Calculated properties

NiRhIn2 [No. 225] was studied in r2SCAN+rVV10, where its formation energy equals -0.30 eV atom⁻¹.
FeBe4 [No. 87] was studied in DFT-r2SCAN, where its formation energy equals -0.05 eV atom⁻¹.
Rb5Li8Mg6H8F17 [No. 38] was studied in r2SCAN+rVV10, where its formation energy equals -2.48 eV atom⁻¹.
Within DFT-r2SCAN, Sc3Os3BeGe2 [P-62m] is found to have a formation energy of -0.66 eV atom⁻¹.
Within r2SCAN+U, Li2VO3 [No. 12] is found to have a formation energy of -2.46 eV atom⁻¹.
Within DFT-HSE06, zinc diphosphate [No. 1] is found to have a formation energy of -2.10 eV atom⁻¹. Experimentally, Zn2P2O7 (C2/c) has a formation enthalpy of -600 kcal/mol (single crystal, 298.15 K).
Nb2V2O5 [No. 12] was studied in r2SCAN+U, where its formation energy equals -2.35 eV atom⁻¹.
Ta3Be2GaC [F-43m] was studied in DFT-r2SCAN, where its formation energy equals -0.37 eV atom⁻¹.
Within DFT (LDA), NiIr2O6 [P42/mnm] is found to have a formation energy of -1.14 eV atom⁻¹.
Within DFT-HSE06, La3ScO6 [No. 148] is found to have a formation energy of -3.57 eV atom⁻¹.
PuNbO5 [No. 12] was studied in DFT-r2SCAN, where its formation energy equals -2.90 eV atom⁻¹.
Within r2SCAN+rVV10, BiSiSe2 [No. 166] is found to have a formation energy of -0.15 eV atom⁻¹.
RhPt2 [No. 164] was studied in r2SCAN+D3, where its formation energy equals -0.01 eV atom⁻¹.
Within DFT-r2SCAN, LaGeTaO6 [No. 149] is found to have a formation energy of -2.92 eV atom⁻¹.
SiBS3 [Cmc21] was studied in HSE06+D3, where its formation energy equals -0.61 eV atom⁻¹.
Sc3InO6 [No. 54] was studied in DFT-r2SCAN, where its formation energy equals -3.34 eV atom⁻¹.
Within DFT-r2SCAN, V4Be2C5 [No. 164] is found to have a formation energy of -0.45 eV atom⁻¹.
Within DFT-PBEsol, Co3BeSi4 [R-3m] is found to have a formation energy of -0.54 eV atom⁻¹.
Sr2MgAs2 [No. 36] was studied in HSEsol, where its formation energy equals -1.22 eV atom⁻¹.
Ba3Mg4Cd2As6 [No. 139] was studied in HSE06+D3, where its formation energy equals -0.99 eV atom⁻¹.
Within DFT-HSE06, Lu4SnGe2O12 [No. 12] is found to have a formation energy of -2.78 eV atom⁻¹.
Within r2SCAN+U, Rh2MoO6 [P42/mnm] is found to have a formation energy of -1.43 eV atom⁻¹.
Ba4Lu4HfO12 [P-3] was studied in DFT-r2SCAN, where its formation energy equals -3.54 eV atom⁻¹.
Th3Sb4 [I-43d] was studied in DFT-r2SCAN, where its formation energy equals -1.11 eV atom⁻¹.